Relaxed structures from a DFT study of these cases:
- a 2-atom Fe cluster on TiN(111), with a full layer of O in the places of the next N
- a single Fe adatom on TiN(111), with a full layer of O in the places of the next N
- a 3-atom Fe cluster on TiN(111), with a full layer of O in the places of the next N
- a 4-atom Fe cluster on TiN(111), with a full layer of O in the places of the next N
- a 5-atom Fe cluster on TiN(111), with a full layer of O in the places of the next N
- a 6-atom Fe cluster on TiN(111), with a full layer of O in the places of the next N

They can include metastable forms and reference structures, such as a clean host or a free molecule. Learned potentials proposed many of the starting structures, and made any amorphous part.

A slab (Fe3N36O24Ti48, net moment 10.1 μB), relaxed in RPBE with the first 48 atoms held:
111
Lattice="10.3475 0 0 -5.1737 8.9612 0 0 0 27.7" pbc="T T F"
O 1.725 0 2
O 6.898 0 2
O -0.862 1.494 2
O 4.311 1.494 2
O 1.725 2.987 2
O 6.898 2.987 2
O -0.862 4.481 2
O 4.311 4.481 2
O -3.449 5.974 2
O 1.725 5.974 2
O -0.862 7.468 2
O 4.311 7.468 2
Ti 3.449 0 2.95
Ti 8.623 0 2.95
Ti 0.862 1.494 2.95
Ti 6.036 1.494 2.95
Ti -1.725 2.987 2.95
Ti 3.449 2.987 2.95
Ti 0.862 4.481 2.95
Ti 6.036 4.481 2.95
Ti -1.725 5.974 2.95
Ti 3.449 5.974 2.95
Ti -4.312 7.468 2.95
Ti 0.862 7.468 2.95
N 0 0 4.17
N 5.174 0 4.17
N 2.587 1.494 4.17
N 7.761 1.494 4.17
N 0 2.987 4.17
N 5.174 2.987 4.17
N -2.587 4.481 4.17
N 2.587 4.481 4.17
N 0 5.974 4.17
N 5.174 5.974 4.17
N -2.587 7.468 4.17
N 2.587 7.468 4.17
Ti 1.725 0 5.389
Ti 6.898 0 5.389
Ti -0.862 1.494 5.389
Ti 4.311 1.494 5.389
Ti 1.725 2.987 5.389
Ti 6.898 2.987 5.389
Ti -0.862 4.481 5.389
Ti 4.311 4.481 5.389
Ti -3.449 5.974 5.389
Ti 1.725 5.974 5.389
Ti -0.862 7.468 5.389
Ti 4.311 7.468 5.389
N 3.448 0.001 6.638
N 0.861 1.496 6.645
N 6.036 1.495 6.638
N 3.447 2.991 6.645
N 8.621 2.985 6.642
N 0.859 4.477 6.646
N 6.035 4.483 6.645
N -1.725 5.97 6.642
N 3.454 5.975 6.646
N -4.308 7.469 6.642
N 0.865 7.464 6.638
N 3.453 8.959 6.642
Ti 2.591 1.491 7.876
Ti 7.76 1.486 7.872
Ti -0.009 2.985 7.895
Ti 5.175 2.983 7.876
Ti -2.585 4.476 7.894
Ti 2.583 4.488 7.878
Ti 0.003 5.977 7.877
Ti 5.181 5.981 7.895
Ti -2.579 7.465 7.872
Ti 2.584 7.467 7.877
Ti -5.17 8.958 7.894
Ti 0.002 8.958 7.861
N 1.722 0.001 9.138
N 6.901 0.004 9.113
N -0.857 1.504 9.14
N 4.305 1.505 9.119
N 1.723 2.99 9.145
N 6.899 2.991 9.138
N -0.86 4.468 9.141
N 4.31 4.484 9.145
N 1.732 5.961 9.13
N 6.887 5.975 9.14
N -0.866 7.468 9.113
N 4.322 7.46 9.141
Ti 3.431 0.017 10.318
Ti 8.666 0.008 10.32
Ti 6.031 1.518 10.318
Ti -1.752 5.941 10.32
Ti 0.87 7.456 10.271
Ti 0.863 1.501 10.42
Ti 3.435 3.013 10.415
Ti 8.61 2.963 10.413
Ti 0.843 4.49 10.396
Ti 6.029 4.484 10.421
Ti 3.451 5.996 10.396
Ti -4.284 7.468 10.413
O 0.015 0.001 11.374
O 2.592 1.501 11.362
O -0.006 2.981 11.38
O 5.165 2.987 11.362
O 2.581 4.49 11.372
O 7.752 4.468 11.374
O 5.183 5.977 11.38
O 5.154 0.034 11.465
O 7.715 1.42 11.452
O -0.031 5.985 11.458
O -2.5 7.471 11.452
O 2.594 7.5 11.458
Fe -0.539 7.437 12.794
Fe 1.59 8.666 12.793
Fe 0.751 7.66 14.685

A slab (Fe4N36O24Ti48, net moment 12.7 μB), relaxed in r2SCAN+rVV10 with the first 48 atoms held:
112
Lattice="10.3475 0 0 -5.1737 8.9612 0 0 0 27.7" pbc="T T F"
O 1.725 0 2
O 6.898 0 2
O -0.862 1.494 2
O 4.311 1.494 2
O 1.725 2.987 2
O 6.898 2.987 2
O -0.862 4.481 2
O 4.311 4.481 2
O -3.449 5.974 2
O 1.725 5.974 2
O -0.862 7.468 2
O 4.311 7.468 2
Ti 3.449 0 2.95
Ti 8.623 0 2.95
Ti 0.862 1.494 2.95
Ti 6.036 1.494 2.95
Ti -1.725 2.987 2.95
Ti 3.449 2.987 2.95
Ti 0.862 4.481 2.95
Ti 6.036 4.481 2.95
Ti -1.725 5.974 2.95
Ti 3.449 5.974 2.95
Ti -4.312 7.468 2.95
Ti 0.862 7.468 2.95
N 0 0 4.17
N 5.174 0 4.17
N 2.587 1.494 4.17
N 7.761 1.494 4.17
N 0 2.987 4.17
N 5.174 2.987 4.17
N -2.587 4.481 4.17
N 2.587 4.481 4.17
N 0 5.974 4.17
N 5.174 5.974 4.17
N -2.587 7.468 4.17
N 2.587 7.468 4.17
Ti 1.725 0 5.389
Ti 6.898 0 5.389
Ti -0.862 1.494 5.389
Ti 4.311 1.494 5.389
Ti 1.725 2.987 5.389
Ti 6.898 2.987 5.389
Ti -0.862 4.481 5.389
Ti 4.311 4.481 5.389
Ti -3.449 5.974 5.389
Ti 1.725 5.974 5.389
Ti -0.862 7.468 5.389
Ti 4.311 7.468 5.389
N 3.449 0.001 6.609
N 8.619 0.007 6.615
N 0.861 1.491 6.612
N 6.034 1.497 6.612
N -1.724 2.988 6.609
N 3.446 2.983 6.614
N 0.86 4.475 6.614
N 6.044 4.482 6.614
N -1.721 5.975 6.612
N 3.449 5.975 6.613
N -4.304 7.468 6.615
N 0.859 7.475 6.614
Ti 5.17 0.014 7.849
Ti 2.577 1.487 7.85
Ti 7.75 1.504 7.847
Ti -0.001 2.976 7.85
Ti 5.17 2.996 7.822
Ti -2.574 4.485 7.85
Ti 2.59 4.485 7.821
Ti 0.01 5.976 7.822
Ti 5.169 5.975 7.816
Ti -2.572 7.463 7.847
Ti 2.59 7.464 7.816
Ti 5.169 8.953 7.819
N 1.726 0.003 9.068
N 6.89 0.019 9.055
N -0.861 1.497 9.068
N 4.313 1.492 9.069
N 1.714 2.968 9.054
N 6.901 2.986 9.069
N -0.865 4.482 9.069
N 4.311 4.484 9.055
N -3.429 5.976 9.055
N 1.727 5.976 9.055
N -0.865 7.469 9.069
N 4.311 7.467 9.055
Ti 8.605 0.062 10.231
Ti 3.428 2.936 10.226
Ti 0.828 4.437 10.226
Ti 6.094 4.474 10.228
Ti 3.452 5.979 10.24
Ti -4.249 7.482 10.231
Ti 0.828 7.515 10.228
Ti 3.455 0.004 10.338
Ti 0.849 1.471 10.318
Ti 6.017 1.534 10.318
Ti -1.724 2.994 10.338
Ti -1.68 5.979 10.319
O 5.167 0.015 11.257
O 2.575 1.477 11.258
O 7.75 1.506 11.257
O -0.009 2.968 11.258
O -2.57 4.483 11.257
O -2.571 7.465 11.257
O 5.108 3.102 11.37
O 2.539 4.397 11.353
O 0.132 5.974 11.37
O 5.272 5.974 11.354
O 2.538 7.553 11.354
O 5.105 8.842 11.368
Fe 4.195 4.68 12.511
Fe 1.956 5.973 12.511
Fe 4.193 7.262 12.509
Fe 3.446 5.969 14.329

A slab (Fe4N36O24Ti48, net moment 14.4 μB), relaxed in r2SCAN+rVV10 with the first 48 atoms held:
112
Lattice="10.3475 0 0 -5.1737 8.9612 0 0 0 27.7" pbc="T T F"
O 1.725 0 2
O 6.898 0 2
O -0.862 1.494 2
O 4.311 1.494 2
O 1.725 2.987 2
O 6.898 2.987 2
O -0.862 4.481 2
O 4.311 4.481 2
O -3.449 5.974 2
O 1.725 5.974 2
O -0.862 7.468 2
O 4.311 7.468 2
Ti 3.449 0 2.95
Ti 8.623 0 2.95
Ti 0.862 1.494 2.95
Ti 6.036 1.494 2.95
Ti -1.725 2.987 2.95
Ti 3.449 2.987 2.95
Ti 0.862 4.481 2.95
Ti 6.036 4.481 2.95
Ti -1.725 5.974 2.95
Ti 3.449 5.974 2.95
Ti -4.312 7.468 2.95
Ti 0.862 7.468 2.95
N 0 0 4.17
N 5.174 0 4.17
N 2.587 1.494 4.17
N 7.761 1.494 4.17
N 0 2.987 4.17
N 5.174 2.987 4.17
N -2.587 4.481 4.17
N 2.587 4.481 4.17
N 0 5.974 4.17
N 5.174 5.974 4.17
N -2.587 7.468 4.17
N 2.587 7.468 4.17
Ti 1.725 0 5.389
Ti 6.898 0 5.389
Ti -0.862 1.494 5.389
Ti 4.311 1.494 5.389
Ti 1.725 2.987 5.389
Ti 6.898 2.987 5.389
Ti -0.862 4.481 5.389
Ti 4.311 4.481 5.389
Ti -3.449 5.974 5.389
Ti 1.725 5.974 5.389
Ti -0.862 7.468 5.389
Ti 4.311 7.468 5.389
N 3.447 0 6.612
N 8.624 0.001 6.611
N 0.862 1.498 6.61
N 6.033 1.488 6.609
N 3.449 2.989 6.611
N 8.619 2.986 6.612
N 0.864 4.485 6.612
N 6.037 4.476 6.612
N -1.726 5.971 6.61
N 3.453 5.976 6.61
N -4.308 7.471 6.612
N 0.863 7.466 6.612
Ti 0.004 0.007 7.826
Ti 2.585 1.496 7.832
Ti 7.75 1.492 7.834
Ti -0.005 2.996 7.823
Ti 5.178 2.978 7.834
Ti -2.586 4.482 7.837
Ti 2.591 4.488 7.826
Ti -0.011 5.981 7.838
Ti 5.184 5.974 7.822
Ti -2.576 7.461 7.838
Ti 2.59 7.467 7.832
Ti -0.006 8.951 7.83
N 1.716 0.007 9.056
N 6.905 0.006 9.061
N -0.858 1.488 9.065
N 4.313 1.503 9.061
N 1.731 2.975 9.062
N 6.902 2.994 9.061
N -0.861 4.477 9.058
N 4.304 4.481 9.065
N 1.735 5.97 9.056
N 6.895 5.974 9.058
N -0.86 7.472 9.062
N 4.297 7.467 9.062
Ti 3.436 0.027 10.218
Ti 0.882 4.447 10.245
Ti -1.724 5.976 10.215
Ti 0.892 7.469 10.217
Ti 5.998 7.468 10.244
Ti 8.619 0.004 10.326
Ti 0.861 1.5 10.325
Ti 6.053 1.525 10.266
Ti 3.454 2.985 10.325
Ti 8.635 2.96 10.258
Ti 6.006 4.477 10.258
Ti 3.456 5.976 10.326
O 0 0.006 11.25
O 5.179 0.01 11.342
O 2.584 1.497 11.26
O 7.758 1.489 11.261
O 0 2.995 11.255
O 5.171 2.982 11.261
O 2.592 4.484 11.25
O 7.753 4.467 11.35
O 0.048 5.941 11.32
O 5.18 5.978 11.255
O -2.64 7.492 11.32
O 2.591 7.467 11.26
Fe -2.352 4.887 13.2
Fe -0.311 6.178 13.162
Fe -2.255 7.3 13.162
Fe -0.221 8.579 13.193

A slab (Fe4N36O24Ti48, net moment 12.9 μB), relaxed in r2SCAN+rVV10 with the first 48 atoms held:
112
Lattice="10.3475 0 0 -5.1737 8.9612 0 0 0 27.7" pbc="T T F"
O 1.725 0 2
O 6.898 0 2
O -0.862 1.494 2
O 4.311 1.494 2
O 1.725 2.987 2
O 6.898 2.987 2
O -0.862 4.481 2
O 4.311 4.481 2
O -3.449 5.974 2
O 1.725 5.974 2
O -0.862 7.468 2
O 4.311 7.468 2
Ti 3.449 0 2.95
Ti 8.623 0 2.95
Ti 0.862 1.494 2.95
Ti 6.036 1.494 2.95
Ti -1.725 2.987 2.95
Ti 3.449 2.987 2.95
Ti 0.862 4.481 2.95
Ti 6.036 4.481 2.95
Ti -1.725 5.974 2.95
Ti 3.449 5.974 2.95
Ti -4.312 7.468 2.95
Ti 0.862 7.468 2.95
N 0 0 4.17
N 5.174 0 4.17
N 2.587 1.494 4.17
N 7.761 1.494 4.17
N 0 2.987 4.17
N 5.174 2.987 4.17
N -2.587 4.481 4.17
N 2.587 4.481 4.17
N 0 5.974 4.17
N 5.174 5.974 4.17
N -2.587 7.468 4.17
N 2.587 7.468 4.17
Ti 1.725 0 5.389
Ti 6.898 0 5.389
Ti -0.862 1.494 5.389
Ti 4.311 1.494 5.389
Ti 1.725 2.987 5.389
Ti 6.898 2.987 5.389
Ti -0.862 4.481 5.389
Ti 4.311 4.481 5.389
Ti -3.449 5.974 5.389
Ti 1.725 5.974 5.389
Ti -0.862 7.468 5.389
Ti 4.311 7.468 5.389
N 3.456 0.001 6.612
N 0.862 1.494 6.612
N 6.038 1.494 6.61
N -1.727 2.994 6.612
N 3.456 2.986 6.612
N 0.858 4.486 6.612
N 6.036 4.481 6.608
N -1.726 5.976 6.61
N 3.448 5.972 6.61
N 0.862 7.468 6.608
N 6.031 7.462 6.613
N 3.447 8.955 6.613
Ti 0.003 0.005 7.814
Ti 5.186 0.004 7.845
Ti 2.582 1.494 7.814
Ti 7.769 1.494 7.816
Ti 0.002 2.983 7.814
Ti 5.185 2.983 7.845
Ti -2.59 4.493 7.845
Ti 2.583 4.474 7.815
Ti -0.009 5.983 7.845
Ti 5.164 5.966 7.845
Ti -2.591 7.475 7.816
Ti 2.584 7.455 7.845
N 1.724 0.002 9.054
N -0.861 1.494 9.054
N 4.332 1.494 9.053
N 1.724 2.986 9.054
N 6.895 2.989 9.067
N -0.872 4.498 9.053
N 4.314 4.483 9.068
N 1.725 5.977 9.068
N 6.899 5.971 9.068
N -0.86 7.466 9.068
N 4.301 7.45 9.053
N 1.722 8.96 9.067
Ti 0.862 1.494 10.243
Ti 3.505 2.998 10.224
Ti 8.586 3.03 10.223
Ti 0.844 4.534 10.224
Ti 6.017 7.415 10.223
Ti 3.413 8.919 10.223
Ti -1.669 8.951 10.224
Ti 6.072 1.494 10.313
Ti 6.037 4.481 10.34
Ti 3.431 5.944 10.314
Ti -1.742 6.006 10.314
Ti 0.862 7.469 10.34
O 5.192 0.002 11.256
O 5.192 2.986 11.256
O -2.595 4.498 11.256
O -0.011 5.99 11.256
O 5.163 5.959 11.256
O 2.579 7.451 11.256
O 2.689 1.493 11.354
O 7.892 1.494 11.368
O -0.052 3.075 11.355
O 2.519 4.364 11.37
O -2.653 7.583 11.369
O 5.123 8.874 11.355
Fe 1.608 0.202 12.507
Fe -0.629 1.494 12.508
Fe 1.607 2.784 12.504
Fe 0.864 1.495 14.326

A slab (Fe4N36O24Ti48, net moment 12.4 μB), relaxed in RPBE with the first 48 atoms held:
112
Lattice="10.3475 0 0 -5.1737 8.9612 0 0 0 27.7" pbc="T T F"
O 1.725 0 2
O 6.898 0 2
O -0.862 1.494 2
O 4.311 1.494 2
O 1.725 2.987 2
O 6.898 2.987 2
O -0.862 4.481 2
O 4.311 4.481 2
O -3.449 5.974 2
O 1.725 5.974 2
O -0.862 7.468 2
O 4.311 7.468 2
Ti 3.449 0 2.95
Ti 8.623 0 2.95
Ti 0.862 1.494 2.95
Ti 6.036 1.494 2.95
Ti -1.725 2.987 2.95
Ti 3.449 2.987 2.95
Ti 0.862 4.481 2.95
Ti 6.036 4.481 2.95
Ti -1.725 5.974 2.95
Ti 3.449 5.974 2.95
Ti -4.312 7.468 2.95
Ti 0.862 7.468 2.95
N 0 0 4.17
N 5.174 0 4.17
N 2.587 1.494 4.17
N 7.761 1.494 4.17
N 0 2.987 4.17
N 5.174 2.987 4.17
N -2.587 4.481 4.17
N 2.587 4.481 4.17
N 0 5.974 4.17
N 5.174 5.974 4.17
N -2.587 7.468 4.17
N 2.587 7.468 4.17
Ti 1.725 0 5.389
Ti 6.898 0 5.389
Ti -0.862 1.494 5.389
Ti 4.311 1.494 5.389
Ti 1.725 2.987 5.389
Ti 6.898 2.987 5.389
Ti -0.862 4.481 5.389
Ti 4.311 4.481 5.389
Ti -3.449 5.974 5.389
Ti 1.725 5.974 5.389
Ti -0.862 7.468 5.389
Ti 4.311 7.468 5.389
N 3.449 -0.001 6.644
N 8.623 0.003 6.643
N 0.863 1.499 6.641
N 6.033 1.488 6.644
N 3.452 2.989 6.643
N 8.617 2.986 6.645
N 0.863 4.485 6.643
N 6.037 4.475 6.645
N -1.727 5.97 6.642
N 3.453 5.977 6.642
N -4.308 7.471 6.643
N 0.862 7.467 6.644
Ti 0.003 0.006 7.872
Ti 2.588 1.495 7.883
Ti 7.749 1.494 7.892
Ti -0.007 2.996 7.875
Ti 5.18 2.977 7.892
Ti -2.586 4.481 7.891
Ti 2.59 4.486 7.872
Ti -0.011 5.98 7.889
Ti 5.184 5.973 7.875
Ti -2.577 7.461 7.889
Ti 2.587 7.469 7.883
Ti -0.005 8.953 7.887
N 1.718 0.008 9.126
N 6.904 0.005 9.138
N -0.861 1.491 9.138
N 4.313 1.501 9.138
N 1.732 2.977 9.129
N 6.9 2.991 9.143
N -0.863 4.476 9.132
N 4.308 4.481 9.138
N 1.734 5.972 9.126
N 6.895 5.971 9.132
N -0.861 7.47 9.137
N 4.299 7.469 9.129
Ti 3.439 0.023 10.319
Ti 0.879 4.449 10.33
Ti -1.725 5.974 10.312
Ti 0.887 7.471 10.32
Ti 6 7.466 10.33
Ti 8.617 0.005 10.413
Ti 0.858 1.498 10.413
Ti 6.048 1.515 10.372
Ti 3.456 2.984 10.413
Ti 8.63 2.968 10.364
Ti 6.016 4.478 10.364
Ti 3.455 5.973 10.414
O -0.001 0.005 11.37
O 2.578 1.5 11.377
O 7.762 1.488 11.385
O 0.007 2.989 11.373
O 5.168 2.985 11.385
O 2.592 4.482 11.37
O 0.055 5.934 11.427
O 5.172 5.981 11.373
O -2.649 7.495 11.427
O 2.597 7.463 11.377
O -2.587 4.48 11.519
O -0.002 8.958 11.503
Fe -2.262 5.043 13.345
Fe -0.219 6.112 13.332
Fe -2.358 7.347 13.332
Fe -0.313 8.419 13.335

A slab (Fe4N36O24Ti48, net moment 13.2 μB), relaxed in RPBE with the first 48 atoms held:
112
Lattice="10.3475 0 0 -5.1737 8.9612 0 0 0 27.7" pbc="T T F"
O 1.725 0 2
O 6.898 0 2
O -0.862 1.494 2
O 4.311 1.494 2
O 1.725 2.987 2
O 6.898 2.987 2
O -0.862 4.481 2
O 4.311 4.481 2
O -3.449 5.974 2
O 1.725 5.974 2
O -0.862 7.468 2
O 4.311 7.468 2
Ti 3.449 0 2.95
Ti 8.623 0 2.95
Ti 0.862 1.494 2.95
Ti 6.036 1.494 2.95
Ti -1.725 2.987 2.95
Ti 3.449 2.987 2.95
Ti 0.862 4.481 2.95
Ti 6.036 4.481 2.95
Ti -1.725 5.974 2.95
Ti 3.449 5.974 2.95
Ti -4.312 7.468 2.95
Ti 0.862 7.468 2.95
N 0 0 4.17
N 5.174 0 4.17
N 2.587 1.494 4.17
N 7.761 1.494 4.17
N 0 2.987 4.17
N 5.174 2.987 4.17
N -2.587 4.481 4.17
N 2.587 4.481 4.17
N 0 5.974 4.17
N 5.174 5.974 4.17
N -2.587 7.468 4.17
N 2.587 7.468 4.17
Ti 1.725 0 5.389
Ti 6.898 0 5.389
Ti -0.862 1.494 5.389
Ti 4.311 1.494 5.389
Ti 1.725 2.987 5.389
Ti 6.898 2.987 5.389
Ti -0.862 4.481 5.389
Ti 4.311 4.481 5.389
Ti -3.449 5.974 5.389
Ti 1.725 5.974 5.389
Ti -0.862 7.468 5.389
Ti 4.311 7.468 5.389
N 3.457 0.001 6.644
N 0.862 1.494 6.641
N 6.041 1.494 6.645
N -1.728 2.994 6.644
N 3.457 2.986 6.644
N 0.858 4.487 6.644
N 6.036 4.481 6.645
N -1.727 5.979 6.645
N 3.446 5.97 6.646
N 0.862 7.468 6.645
N 6.032 7.462 6.644
N 3.446 8.955 6.644
Ti 0.001 0.002 7.87
Ti 5.182 0.004 7.899
Ti 2.585 1.494 7.87
Ti 7.778 1.494 7.883
Ti 0.001 2.986 7.87
Ti 5.182 2.983 7.899
Ti -2.588 4.49 7.899
Ti 2.578 4.466 7.883
Ti -0.008 5.98 7.899
Ti 5.166 5.969 7.899
Ti -2.595 7.482 7.883
Ti 2.586 7.458 7.899
N 4.33 1.494 9.134
N 9.477 1.494 9.114
N 1.729 2.994 9.114
N 6.897 2.989 9.147
N -0.872 4.497 9.133
N 4.314 4.481 9.148
N 1.724 5.976 9.148
N 6.897 5.972 9.147
N -0.86 7.468 9.148
N 4.302 7.451 9.133
N -3.445 8.954 9.114
N 1.723 8.959 9.147
Ti 0.862 1.494 10.22
Ti 3.49 2.995 10.331
Ti 8.596 3.019 10.33
Ti 0.848 4.52 10.331
Ti 6.022 7.428 10.33
Ti 3.422 8.929 10.33
Ti -1.683 8.954 10.331
Ti 6.067 1.494 10.415
Ti 6.036 4.481 10.431
Ti 3.434 5.948 10.415
Ti -1.74 6 10.415
Ti 0.862 7.468 10.431
O 5.187 0.005 11.386
O 5.187 2.982 11.386
O -2.589 4.494 11.386
O -0.011 5.983 11.386
O 5.163 5.965 11.386
O 2.585 7.454 11.386
O 2.613 1.494 11.486
O 7.873 1.494 11.484
O -0.013 3.01 11.486
O 2.531 4.383 11.483
O -2.643 7.565 11.484
O 5.161 8.939 11.486
Fe 1.583 0.242 12.81
Fe -0.584 1.492 12.809
Fe 1.58 2.738 12.812
Fe 0.857 1.488 14.693

A slab (Fe5N36O24Ti48, net moment 16.9 μB), relaxed in r2SCAN+rVV10 with the first 48 atoms held:
113
Lattice="10.3475 0 0 -5.1737 8.9612 0 0 0 27.7" pbc="T T F"
O 1.725 0 2
O 6.898 0 2
O -0.862 1.494 2
O 4.311 1.494 2
O 1.725 2.987 2
O 6.898 2.987 2
O -0.862 4.481 2
O 4.311 4.481 2
O -3.449 5.974 2
O 1.725 5.974 2
O -0.862 7.468 2
O 4.311 7.468 2
Ti 3.449 0 2.95
Ti 8.623 0 2.95
Ti 0.862 1.494 2.95
Ti 6.036 1.494 2.95
Ti -1.725 2.987 2.95
Ti 3.449 2.987 2.95
Ti 0.862 4.481 2.95
Ti 6.036 4.481 2.95
Ti -1.725 5.974 2.95
Ti 3.449 5.974 2.95
Ti -4.312 7.468 2.95
Ti 0.862 7.468 2.95
N 0 0 4.17
N 5.174 0 4.17
N 2.587 1.494 4.17
N 7.761 1.494 4.17
N 0 2.987 4.17
N 5.174 2.987 4.17
N -2.587 4.481 4.17
N 2.587 4.481 4.17
N 0 5.974 4.17
N 5.174 5.974 4.17
N -2.587 7.468 4.17
N 2.587 7.468 4.17
Ti 1.725 0 5.389
Ti 6.898 0 5.389
Ti -0.862 1.494 5.389
Ti 4.311 1.494 5.389
Ti 1.725 2.987 5.389
Ti 6.898 2.987 5.389
Ti -0.862 4.481 5.389
Ti 4.311 4.481 5.389
Ti -3.449 5.974 5.389
Ti 1.725 5.974 5.389
Ti -0.862 7.468 5.389
Ti 4.311 7.468 5.389
N 8.624 0.001 6.611
N 0.86 1.493 6.611
N 6.035 1.495 6.611
N -1.726 2.99 6.61
N 3.445 2.984 6.612
N 0.862 4.482 6.611
N 6.031 4.48 6.613
N -1.721 5.978 6.613
N 3.449 5.971 6.613
N -4.309 7.463 6.612
N 0.867 7.47 6.612
N -1.722 8.959 6.612
Ti 2.583 1.483 7.827
Ti 7.758 1.496 7.83
Ti -0.001 2.99 7.829
Ti 5.164 2.985 7.833
Ti -2.592 4.488 7.818
Ti 2.587 4.475 7.841
Ti 0.006 5.982 7.834
Ti 5.169 5.978 7.841
Ti -2.589 7.473 7.841
Ti 2.597 7.466 7.828
Ti -5.167 8.949 7.839
Ti 0.005 8.958 7.841
N -0.871 1.508 9.044
N 1.73 0.003 9.06
N 6.883 0.002 9.06
N 4.315 1.496 9.067
N 1.731 3.001 9.06
N 6.903 2.978 9.065
N -0.857 4.472 9.065
N 4.317 4.479 9.061
N -3.446 5.969 9.06
N 1.721 5.973 9.068
N -0.864 7.462 9.06
N 4.307 7.464 9.061
Ti 8.601 0.023 10.206
Ti 0.853 1.525 10.205
Ti 3.438 5.951 10.241
Ti -4.312 7.469 10.219
Ti -1.698 8.959 10.239
Ti 6.032 1.49 10.33
Ti -1.725 2.989 10.325
Ti 3.463 3.016 10.275
Ti 6.055 4.447 10.261
Ti 0.868 4.484 10.329
Ti -1.704 5.941 10.262
Ti 0.831 7.47 10.275
O 5.177 0.002 11.272
O -0.032 0.057 11.268
O 7.76 1.496 11.258
O -0.001 2.988 11.258
O 5.171 2.979 11.261
O -2.586 4.479 11.258
O 2.584 4.477 11.272
O 5.199 5.934 11.333
O 0.007 5.972 11.261
O -2.564 7.427 11.333
O 2.576 1.506 11.352
O 2.582 7.484 11.355
Fe 2.249 1.08 13.186
Fe 5.179 6.498 13.153
Fe 3.119 7.561 13.188
Fe -3.039 7.726 13.153
Fe -5.088 8.82 13.18

A slab (Fe5N36O24Ti48, net moment 17.5 μB), relaxed in r2SCAN+rVV10 with the first 48 atoms held:
113
Lattice="10.3475 0 0 -5.1737 8.9612 0 0 0 27.7" pbc="T T F"
O 1.725 0 2
O 6.898 0 2
O -0.862 1.494 2
O 4.311 1.494 2
O 1.725 2.987 2
O 6.898 2.987 2
O -0.862 4.481 2
O 4.311 4.481 2
O -3.449 5.974 2
O 1.725 5.974 2
O -0.862 7.468 2
O 4.311 7.468 2
Ti 3.449 0 2.95
Ti 8.623 0 2.95
Ti 0.862 1.494 2.95
Ti 6.036 1.494 2.95
Ti -1.725 2.987 2.95
Ti 3.449 2.987 2.95
Ti 0.862 4.481 2.95
Ti 6.036 4.481 2.95
Ti -1.725 5.974 2.95
Ti 3.449 5.974 2.95
Ti -4.312 7.468 2.95
Ti 0.862 7.468 2.95
N 0 0 4.17
N 5.174 0 4.17
N 2.587 1.494 4.17
N 7.761 1.494 4.17
N 0 2.987 4.17
N 5.174 2.987 4.17
N -2.587 4.481 4.17
N 2.587 4.481 4.17
N 0 5.974 4.17
N 5.174 5.974 4.17
N -2.587 7.468 4.17
N 2.587 7.468 4.17
Ti 1.725 0 5.389
Ti 6.898 0 5.389
Ti -0.862 1.494 5.389
Ti 4.311 1.494 5.389
Ti 1.725 2.987 5.389
Ti 6.898 2.987 5.389
Ti -0.862 4.481 5.389
Ti 4.311 4.481 5.389
Ti -3.449 5.974 5.389
Ti 1.725 5.974 5.389
Ti -0.862 7.468 5.389
Ti 4.311 7.468 5.389
N 3.448 0.004 6.618
N 0.868 1.488 6.617
N 6.032 1.485 6.615
N -1.721 2.981 6.604
N 3.443 2.981 6.615
N 0.87 4.48 6.612
N 6.027 4.48 6.604
N -1.722 5.981 6.604
N 3.443 5.981 6.615
N -4.316 7.476 6.615
N 0.869 7.473 6.617
N 3.448 8.957 6.618
Ti 7.758 1.496 7.829
Ti 0.001 2.981 7.819
Ti 5.173 2.985 7.814
Ti 7.754 4.48 7.794
Ti 0.001 5.98 7.818
Ti 5.173 5.976 7.814
Ti -2.589 7.464 7.829
Ti 10.339 0.009 7.875
Ti 2.588 1.494 7.866
Ti 2.602 4.48 7.852
Ti 2.588 7.467 7.866
Ti -0.008 8.951 7.874
N 6.894 2.969 9.03
N -0.84 4.48 9.019
N 4.293 4.48 9.05
N -3.454 5.991 9.03
N 1.725 0 9.095
N -0.849 1.471 9.064
N 4.301 1.493 9.085
N 1.723 2.975 9.079
N 1.723 5.985 9.079
N -0.848 7.49 9.063
N 4.301 7.467 9.085
N 1.725 8.96 9.095
Ti -1.675 2.946 10.133
Ti 6.005 4.48 10.1
Ti -1.675 6.013 10.132
Ti 8.604 0.011 10.33
Ti 0.86 1.501 10.337
Ti 6.003 1.461 10.277
Ti 3.442 2.964 10.306
Ti 0.927 4.48 10.265
Ti 3.442 5.995 10.306
Ti 0.86 7.458 10.337
Ti 6.002 7.498 10.277
Ti -1.744 8.948 10.33
O -2.551 4.481 11.212
O 10.337 0.005 11.277
O 2.584 1.497 11.285
O -0.053 3.073 11.343
O 2.617 4.48 11.284
O -0.053 5.888 11.343
O 2.584 7.463 11.284
O -0.01 8.955 11.277
O 7.723 1.593 11.373
O 5.212 3.068 11.393
O 5.211 5.894 11.392
O -2.625 7.368 11.372
Fe 7.269 3.111 12.651
Fe -0.971 4.48 12.738
Fe -3.079 5.851 12.651
Fe 5.296 4.481 12.962
Fe 7.549 4.481 14.47
